## Nb3S8W in Cm, scandium replacing niobium (ScNb) (site 3 of 3), 1-in-12 replacement
SG4 results
DOS near EF (about ±0.4 eV): 0.501 states/eV per atom

## CoNi2V3 in P4/mmm, (110) facet, film 7.1 angstroms in thickness
DFT-r2SCAN results
computed band gap: 0.0 eV

## FeNV3 in Cmcm
MACE-MPA-0 (machine-learned potential) results
ΔHf: -0.6 eV/atom

## Sc6As2PSb3 in C2/m
MACE-MPA-0 (machine-learned potential) results
bulk modulus B: 74 GPa

## NbRh2Al, (110) film, about 8 Å thick
DFT-r2SCAN results
DOS near EF (about ±0.2 eV): 0.807 states/eV per atom

## PtTa2 in I4/mcm
PET-MAD-S 1.6 (machine-learned potential) results
bulk modulus B: 215 GPa

## AlFeNi4 in C2/m
DFT-HSE06 results
net magnetic moment μ: 0.9 μB per atom

## CN2Nb6 in P312, oxygen replacing nitrogen (ON) (site 2 of 2), 1-in-6 replacement
SevenNet-l3i5 (machine-learned potential) results
substitution energy: -0.1 eV

## IrMgZn in Imma, gold replacing iridium (AuIr), with 25% gold
DFT-r2SCAN results
lattice parameter along the a axis: 4.953 Å
b lattice parameter: 5.549 Å
unit cell dimension c: 6.990 Å
avg. dopant–NN distance (12 neighbors): 2.840 Å
volume change per atom: 2.370 %

## CoCuNi in P4mm, (110) facet, film 6.9 angstroms in thickness
optB88-vdW results
net magnetic moment μ: 0.8 μB per atom

## CdI2-type NiO2, tantalum replacing nickel (TaNi), 1-in-9 replacement
rev-vdW-DF2 results
remark: doubtful: a missing or small moment may come from starting with too little spin, or none
computed electronic gap between occupied and empty levels: 0.000 eV

## Ag2MnS4Sn in I-42m, lead replacing tin (PbSn), 1-in-4 replacement
DFT-PBEsol results
DOS near EF (about ±0.4 eV): 0.245 states/eV per atom
spin polarization near the Fermi level: 53.59 %
total spin magnetic moment of the cell: 17.92 Bohr magnetons
largest local magnetic moment (spin contribution): 3.964 Bohr magnetons

## Eu2I2O in Ibam, phosphorus replacing oxygen (PO), 1-in-6 replacement
DFT-PBEsol results
total spin magnetic moment of the cell: 83 Bohr magnetons
largest local magnetic moment (spin contribution): 6.657 Bohr magnetons

## AlIn6P6Sb in R3m, neutral phosphorus vacancy (VP) (site 3 of 6), 42 atoms per supercell, pure elements as reference
PET-OMat-S (machine-learned potential) results
defect formation energy: 1.8 eV

## La7Sr in Immm
SevenNet-0 (machine-learned potential) results
ΔHf: 0.1 eV/atom

## C2CaCdO6 in R-3, silver replacing calcium (AgCa), 1-in-4 replacement
PBEsol+SOC results
total spin magnetic moment of the cell: 0.993 Bohr magnetons
largest local magnetic moment (spin contribution): 0.361 Bohr magnetons
magnitude of the largest atomic orbital magnetic moment: 0.080 Bohr magnetons

## CoSSe in P213, (001) facet, film 5.6 angstroms in thickness
DFT-HSE06 results
computed band gap: 1.5 eV

## RaO, (11-20) film, about 12 Å thick, with Ba for the outermost Ra
DFT-PBEsol results
computed band gap: 1.4 eV

## Pd2Si in Fm-3m, As substituting for Si, 1 in 8
DFT-HSE06 results
remark: doubtful: it includes the strain energy of another functional's geometry
substitution energy: 1.0 eV

## CoGaMnRh in F-43m, (110) facet, film 6.2 angstroms in thickness
DFT-HSE06 results
computed band gap: 0.0 eV

## GeO6Pd2 in C2/m, atomically thin sheet, thickness 1 layer
rVV10 results
computed band gap: 1.5 eV

## Mg2O3Sr in Immm, (010) facet, film 8.3 angstroms in thickness
MVS results
computed band gap: 3.7 eV

## Ni2Si in Pnma, Pt substituting for Ni (site 1 of 2), 1 in 16
r2SCAN-L results
remark: doubtful: it includes the strain energy of another functional's geometry
substitution energy: 0.1 eV

## SbAuF6 in P-1, Cl substituting for F (site 2 of 3), 1 in 24
DFT (LDA) results
remark: doubtful: it includes the strain energy of another functional's geometry
substitution energy: 1.2 eV